DFT results

Compound & Space group & Functional & Remark & ω_max(Γ) [cm^-1] \\
\hline
AlZnPd3Ca & P2/m, No. 10 & PBEsol & without LO-TO splitting & 333 \\